r²SCAN+rVV10 gives TlSbO3 (Fd-3m) a net magnetic moment μ of 0.0 μB/atom. r²SCAN+rVV10 gives intermetallic Zr2ReRh (Fm-3m) a net magnetic moment μ of 0.0 μB/atom.